Q: What does hybrid DFT (HSE06) give for a C atom (bonded to 4 Si at 1.89 to 1.99 Å; 3.0 Å from the defect's centre; 1.9 Å into the 4H-SiC from the interface) at a C vacancy (charge 0; 3.7 Å into the 4H-SiC from the interface) in a stack of SiO2 on a 4H-SiC(1-100) substrate (remark: one small model of the interface)?
A: The IAO atomic charge of carbon in the electronic ground state is -1.04 e.